DFT results

| formula | space group | functional | result |
|---|---|---|---|
| C12H40As2Mn3N8S8 | P-1, No. 2 | r2SCAN+rVV10 | avg. Bader vol. (N) 13.3 Å³; avg. Bader vol. (H) 5.9 Å³; avg. Bader vol. (Mn) 11.6 Å³; avg. Bader vol. (C) 8.2 Å³; avg. Bader vol. (As) 13.8 Å³; avg. Bader vol. (S) 30.7 Å³ |
| Nd2ZnMnO6 | C2/m, No. 12 | r2SCAN+U | spacing between the uppermost valence band and the next one of like spin 0.05 eV |
| RbMnSbTe3 | P2_1/m, No. 11 | r2SCAN+rVV10 | hull distance 11 meV/atom; atomisation energy per atom 3.05 eV atom⁻¹; mass density 4.92 g/cm3; formation energy with SOC -0.607 eV atom⁻¹ |
| C8H6BCl2N | P-1, No. 2 | r2SCAN+rVV10 | cell volume per atom 11 Å^3/atom |
| Y2FeZnC | P4/mmm, No. 123 | r²SCAN | 2p-projected electron count per C site in the occupied bands 3.5; EF-referenced center of mass of the occupied C 2p partial DOS -3.07 eV |
| Eu3BeO5 | Pnma | r²SCAN | average Bader charge of Eu 1.90 e; average Bader charge of Be 1.74 e; average Bader charge of O -1.49 e |
| CsPHS3 | Cm, No. 8 | r2SCAN+rVV10 | principal EFG component Vzz at the H site 1.09 ×10²¹ V/m²; H quadrupolar asymmetry parameter ηQ 0.17; H quadrupolar coupling magnitude 0.075 MHz; highest ν_NQR(H) 0.060 MHz |
| In2NpCl6 | P4_2/mnm, No. 136 | r2SCAN+rVV10 | Np-site μ_spin magnitude (incl. SOC) 2.74 μB |